At the rev-vdW-DF2 level, the reaction Ru(chd)(CO)3(g) + SiH3CH3(g) → RuSi(s) + chd(g) + 1/6 C6H6(g) + 3 CO(g) + 5/2 H2(g) (chd: 1,3-cyclohexadiene) (remark: this method missed its lab check, putting depositions too far uphill) shows an E_elec(products) − E_elec(reactants) of 2.22 eV, a reaction free energy at 200 °C with each gas at 1 bar of -1.07 eV, a reaction free energy at 300 °C with each gas at 1 bar of -1.67 eV and a reaction free energy at 400 °C with each gas at 1 bar of -2.27 eV. At the r2SCAN level, the antiphase boundary with (110) as its boundary plane in ZnS (F-43m, #216) (translated parallel to the fault from the ideal position, 2×10²⁰ conduction electrons per cm³) (remark: not checked against measurements) shows a planar fault energy of 2472 mJ/m². At the LAK on r²SCAN geometries level, an In atom (bonded to 5 O; 3.75 Å from the defect) at an O vacancy (charge +2; the missing O was bonded to 1 In and 3 Zn; nearest metals Zn at 2.2 Å, Zn at 2.6 Å, In at 2.7 Å, Zn at 2.7 Å and Zn at 3.3 Å) in amorphous In-Ga-Zn-O (In:Ga:Zn = 3:1:1) (remark: such values missed their lab check, which had only other elements; a learned potential made the glass) shows a ¹¹⁵In NMR quadrupolar coupling parameter C_Q of 189 MHz. At the PBEsol ΔSCF on r²SCAN+rVV10 geometries level, a Cl atom (in AlCl2; bonded to Al) of reacted AlMeCl2 (split into AlCl2 (on Ir and O) and CH3 (on O)) on p(2×2)-O/Ir(111) (0.25 ML, fcc hollow) (coverage = 0.98/nm2) (remark: not checked against measurements; other products may be lower) shows a core-level Cl 2p3/2 binding-energy shift (relative to Cl bonded to Al in gaseous AlMeCl2, after adding the adsorbate-free surface's work function) of -1.88 eV. According to r²SCAN+rVV10, BuSH adsorbed on bare Ge(100), with buckled dimers (p(2×2)) (adsorbed without dissociation, 0.78/nm²) has a surface deformation energy of 0.11 eV, an energy cost of distorting the adsorbate from its free geometry to its adsorbed geometry of 0.06 eV, an interaction energy (E_int) of the distorted fragments, adsorbate and surface of -1.48 eV and a nonlocal correlation contribution to the adsorption energy (dispersion) of -0.40 eV. According to B2GP-PLYP-D3(BJ)//ωB97X-D3(BJ), the gas-phase ion-pair formation e⁻ + BH(OiPr) → BH⁻ + OiPr⁺ (rearranged) + e⁻ (remark: not checked against measurements) has a thermodynamic energy threshold E_thr at 0 K of 10.74 eV. At the PBEsol level, an isolated Mo adatom on H-terminated Si(100)-(2×1) (one H per dimer atom) (surface reaction allowed) (remark: the same calculation in r2SCAN+rVV10 missed its lab check; an atom lies within the surface; it reacts with the surface, and a lower structure may well be missing) shows a binding energy relative to the free atom (positive = bound) of 4.08 eV. At the r²SCAN+rVV10 level, I adsorbed on clean Al(110), coverage 4.4 nm⁻² (periodic surface cell, 0.90 nm² in area) (remark: from a provisional projection) shows a pre-modification mean ICOHP of the Al-Al back bonds that survive, at surface Al that becomes bonded to 1 added I of -2.21 eV and a ⟨ICOHP⟩ of intact Al–Al backbonds, after modification, surface Al with 1 added I of -2.09 eV. According to RPBE//rev-vdW-DF2, the reaction IrCp(CO)2* + H* → Ir(CO)2* + CpH* on Al/Ir-terminated IrAl(110) (remark: this method puts whole depositions too far uphill) has a surface reaction energy ΔE, each adsorbate in its own cell of -0.26 eV. According to rev-vdW-DF2//r²SCAN+rVV10, the reaction O-[C4H12NSi]* + CoCp2 → O-Co(C5H5)* + [C4H12NSi]C5H5 (CoCp2 = bis(cyclopentadienyl)cobalt) at a full inhibitor layer of bis(dimethylamino)dimethylsilane (bound by SiMe2(NMe2)2 + H* → SiC4H12N* + C2H7N; 2.1 per nm²), less one molecule per cell, on amorphous SiO2 with 4.1 OH per 100 Å² of surface (1.45 nm² of surface per supercell) (remark: not checked against measurements; from a constrained structure, not a true saddle; one patch of a glass that a learned potential made; the reference layer relaxed to a lower form; the slab has a lower form) has an apparent activation energy relative to the separated reactants of 2.67 eV and a ΔE‡ (from the adsorbed state) of 3.29 eV. At the optB88-vdW//rev-vdW-DF2 level, CHCCHCC* → CHCCH* + C2* on Mo(110) (remark: the same calculation in rev-vdW-DF2 missed its lab check; the barrier may be too low, as DFT didn't follow the whole path) shows an activation energy from the adsorbed reactant of 0.97 eV. At the r²SCAN+rVV10 level, one K atom on free-standing monolayer 1T-PtSe2 with two Se vacancies, one in each face and as close as they can be (where it lands, in a periodic sheet of 46 atoms) shows an energy of the highest occupied state referenced to the atom-side vacuum level of -4.46 eV and a LUMO energy relative to the vacuum level on the atom's side of -3.96 eV.